Simulation summary

GaFe4S8 [F-43m]
functional: PBEsol
crystal density: 4.61 g/cm³
E_compound − E_competing phases: 153 meV atom⁻¹
density of states at the Fermi level: 0.60 per eV per atom

calcium chloride (CaCl2) [Pbca]
functional: r2SCAN
compression modulus: 37 GPa

GdLa4O7 [R-3m]
functional: r2SCAN
remark: the magnetic order is undecided
net magnetic moment μ: 0.67 μB/atom

nickel trifluoride (NiF3) [C2/c]
functional: r²SCAN+U
formation energy: -1.83 eV atom⁻¹

V2BiO5 [P2_1/c]
functional: r²SCAN+U
compression modulus: 133 GPa

berlinite (aluminum phosphate)
functional: r²SCAN+rVV10
formation energy: -2.89 eV atom⁻¹
measured: formation enthalpy = -1733.4 kJ/mol (berlinite, 298.15 K)

hexagonal-diamond germanium
functional: r2SCAN
crystal density: 5.28 g/cm³
cohesive energy (E_coh): 3.86 eV atom⁻¹
measured: Ge (diamond structure, Fd-3m): cohesive energy = 3.85 eV per atom (single crystal); Ge (fcc, Fd-3m): density = 5.32 g/cm³ (293 K)

Hg3AgLi5Sb4 [P-4m2]
functional: r²SCAN+rVV10
volume: 22.1 Å³ per atom

WTiO4 [C2/m]
functional: r2SCAN
modulus of rigidity (G): 109 GPa
Young's modulus E: 284 GPa

Cu2CrNb2S6 [P-3m1]
functional: r²SCAN+rVV10
crystal density: 4.90 g/cm³
E_compound − E_competing phases: 96 meV atom⁻¹
cohesive energy (E_coh): 4.93 eV atom⁻¹
density of states at the Fermi level: 0.37 per eV per atom

(102) PtCoFe2 surface [P4/mmm]
functional: r2SCAN
WF: 4.50 eV

Ga4ScN5 [Pmn2_1]
functional: r2SCAN
crystal density: 5.72 g/cm³
E_compound − E_competing phases: 34 meV atom⁻¹
cohesive energy (E_coh): 4.86 eV atom⁻¹

γ-CsPbI3 [Pnma]
functional: r²SCAN+rVV10
net magnetic moment μ: 0.00 μB/atom

MnTaO4 [I41md]
functional: r²SCAN+U
modulus of rigidity (G): 88 GPa
Young's modulus E: 229 GPa

Y2AgNiO5 [Pna21]
functional: r²SCAN+U
largest atomic magnetic moment: 1.66 Bohr magnetons
magnetization: 0.00 T
energy by which FM order is favored over the best competing order: -20 meV per magnetic atom

CoHf2SrP4 [Cmmm]
functional: r2SCAN
volume: 19.8 Å³ per atom

HfMg2As [Cmcm]
functional: r²SCAN+rVV10
volume: 19.2 Å³ per atom

MnIr2B [R3m]
functional: r²SCAN, by a search for non-collinear orders
total magnetization from a noncollinear calculation: 0.00 μB per formula unit

GaZnYO4 [Pnma]
functional: r2SCAN
net magnetic moment μ: 0.00 μB/atom

Cu4MoO5 [P4mm], no spin
functional: r2SCAN
formation energy: -1.00 eV atom⁻¹

TaMn2Ba4SbO11F [Cmc2_1]
functional: r2SCAN
formation energy: -2.79 eV atom⁻¹

Bi2SnAgRb [Pnma]
functional: r2SCAN
volume: 37.2 Å³ per atom

PbZr3C2 MAX phase, NM calculation
functional: r2SCAN
volume: 16.8 Å³ per atom

Cs3Au3Bi2 [R-3m], start: r²SCAN
functional: GW (G0W0@r²SCAN)
calculated energy gap: 1.94 eV